tetragonal ZnIn₂SiP₄ (I4̄2m) | r2SCAN meta-GGA | net spin moment 0.00 μ_B/atom
tetragonal Rb₂Li₂TiTe₄ (P4₂/mcm), temperature: 300 | r2SCAN+rVV10 | four-phonon scattering rate of heat-carrying phonons normalized to their total rate at 300 K (Boltzmann equation, r2SCAN functional) 16 % | MFP below which phonons contribute 50% of κ_lat at 300 K (r²SCAN, BTE) 11.1 nm
trigonal ScCuAsBr (P3̄m1) | r2SCAN meta-GGA | static relative permittivity 15.9
NaMo6S8 (R-3) | r2SCAN meta-GGA | signed spin polarisation of the current (majority +, minority −) 0.0 % | minimum plasma frequency over all directions 1.64 eV | maximum directional plasma frequency ωp,max 2.06 eV | ρ0λ 33.4 10⁻¹⁶ Ω m² | best-axis resistivity scaling figure of merit ρ0 × λ 25.9 10⁻¹⁶ Ω m² | ρλ along the worst axis 39.1 10⁻¹⁶ Ω m²
cubic Zr₃Ga (Pm3̄m) | r2SCAN, from the Fermi surface | average plasma frequency ωp 4.05 eV
monoclinic ZrTi₂S₆ (P2₁/m) | r2SCAN+rVV10 | lowest optical phonon frequency 38 cm-1 | highest optical phonon frequency for q → 0 including the nonanalytic term 386 cm-1
rhombohedral KNbO₃ (R3) | DD-r2SCANH with spin-orbit coupling | theoretical Eg 5.70 eV
orthorhombic TlTe₃ (Cmcm) | r2SCAN+rVV10, from the optical spectrum | Drude plasma frequency 7.32 eV
tetragonal Cs₃In₄Ga₄Sn (I4̄m2) | r2SCAN meta-GGA | formation energy -0.17 eV/atom
Tl2Bi2MgTe5 (P3m1) | r2SCAN with spin-orbit coupling | r2SCAN spin splitting at the valence band maximum 65 meV | αR (VBM, r2SCAN) 1.87 eV Å | proportion of spin along one axis at the top of the valence band (r2SCAN meta-GGA) 50 % | CBM spin splitting (r2SCAN) 86 meV | Rashba coupling strength αR at the bottom of the conduction band in r2SCAN 2.46 eV Å
rhombohedral In₂TeSe (R3̄m) | GGA-PBE | D_calc 6.36 g cm⁻³ | energy above the convex hull of competing phases 83 meV atom⁻¹ | cohesion energy 2.77 eV/atom | electronic density of states at the Fermi level N(EF) 0.51 per eV per atom
tetragonal Zn₂SeBr₂ (P4̄m2) | HSE06+D3 | theoretical minimum direct energy gap 3.28 eV | D_calc 4.75 g cm⁻³ | energy above the convex hull of competing phases 9 meV atom⁻¹
trigonal Ag₂SeO₄ (P31m) | HSE06 hybrid DFT | theoretical minimum direct energy gap 2.41 eV
α-GaAsO₄ | HSE06 hybrid DFT | theoretical minimum direct energy gap 5.54 eV | D_calc 4.03 g cm⁻³ | energy above the convex hull of competing phases -87 meV atom⁻¹ [experiment: density = 4.2 g/cm³ (hexagonal, calculated from X-ray cell)]
IrSbTe (P213), temperature: 300 | Boltzmann equation in PET-OMAD (on a structure that the potential relaxed and DFT didn't) | orientationally averaged κph at T = 300 K from the BTE with MLIP force constants 17.90 W/m-K | lattice contribution to the thermal conductivity at 300 K, maximum over all directions (Boltzmann transport, machine-learnt potential) 17.90 W/m-K | Boltzmann-transport lattice thermal conductivity κl along the poorest-conducting direction at 300 K from a machine-learned force field 17.9 W/m-K | MLIP-based Boltzmann-transport lattice thermal conductivity anisotropy (highest/lowest direction) at 300 K 1.00 | Tr(κL)/3 of the isotope-pure crystal at 300 K from the phonon Boltzmann equation with an ML interatomic potential 18.30 W/m-K | mean relative phonon linewidth at 300 K (BTE, machine-learning potential) 0.2 %
trigonal SrTa₂N₂ (P3̄m1) | r2SCAN meta-GGA | atomic volume 14.5 Å³/atom
TiW2C3 (R3m) | phonons alone in PBEsol, at 300 K | electronic mean free path ℓ at T = 300 K 20.9 nm
KGa5Sn8O16 (I-4) | r2SCAN meta-GGA | ε_elec from r2SCAN 3.44
rhombohedral Sr₂BiSbO₆ (R3̄) | HSE06 hybrid DFT | theoretical minimum direct energy gap 4.14 eV | D_calc 6.79 g cm⁻³ | energy above the convex hull of competing phases 33 meV atom⁻¹
rhombohedral Tl₂WO₃(TeO₃) (R3m) | r2SCAN meta-GGA | D_calc 8.38 g cm⁻³ | energy above the convex hull of competing phases 82 meV atom⁻¹ | cohesion energy 4.63 eV/atom
monoclinic Tl₂Ag₂ThTe₄ (C2/m) | r2SCAN meta-GGA | electronic contribution to the dielectric constant 10.27
hexagonal RaCeN₂ (P6₃/mmc) | r2SCAN meta-GGA | D_calc 8.49 g cm⁻³ | energy above the convex hull of competing phases -30 meV atom⁻¹ | cohesion energy 4.88 eV/atom
BaTiO3 (C2221) | r2SCAN meta-GGA | D_calc 5.66 g cm⁻³ | cohesion energy 6.43 eV/atom [experiment: BaTiO3 (P4mm): density = 6012 kg/m³]
rhombohedral RaSrThSnO₆ (R3) | r2SCAN+rVV10 | net spin moment 0.00 μ_B/atom
Ti2AuN (P63/mmc) | r2SCAN+rVV10 | D_calc 9.64 g cm⁻³ | energy above the convex hull of competing phases 39 meV atom⁻¹ | cohesion energy 5.87 eV/atom | electronic density of states at the Fermi level N(EF) 0.36 per eV per atom
La2Ga2Br (P63/mmc) | phonons alone in r2SCAN, at 300 K | electron MFP at 300 K from r²SCAN 6.0 nm
TiReOsSb (P4/nmm) | r2SCAN+rVV10 | atomic volume 15.6 Å³/atom
tetragonal Ag₁₆O₅ (P4̄2m) | r2SCAN meta-GGA | total solar absorptance of a smooth, flat surface 59 % | daylight transmittance at a film thickness of 200 nm 0.0 % | ωp,mid/ωp,max (principal values) 1 | R at 555 nm 36 % | −ε1/ε2 at 555 nm 0.00 | difference in reflectivity between polarization directions at a wavelength of 555 nm 33 points
orthorhombic BaRhSi (Pnma) | r2SCAN meta-GGA | net spin moment 0.00 μ_B/atom
cubic NiTi₂S₄ (Fd3̄m) | PBEsol, at 300 K with vibrations | V(300 K) from PBEsol including phonons 16.74 Å³/atom
cubic MgZr (Pm3̄m) | PET-OMAD, quasi-harmonic to first order, on a structure that the potential relaxed and DFT didn't | thermal expansion coefficient along the c axis at 300 K from a machine-learned potential 13.9 ×10⁻⁶ K⁻¹
monoclinic Zn₄SbPI₂ (Pc) | r2SCAN+rVV10 | atomic volume 27.8 Å³/atom